First-principles data

According to PBEsol on HSE06 geometries, an O monovacancy in hexagonal La₂O₃ (charge -2, spin 1, on the O site with 4 La at a mean 2.39 Å, about C3v symmetry, nucleus: La with 6 O at 2.42 to 2.81 Å, with the most spin) (remark: hardly checked against measurements for such a metal; the orbital term is left out, and may be large; the isotropic part lacks core polarization) has an isotropic hyperfine constant a_iso of ¹³⁹La of 191 MHz and an anisotropic ¹³⁹La hyperfine coupling constant b (A∥ = a + 2b) of 4.05 MHz.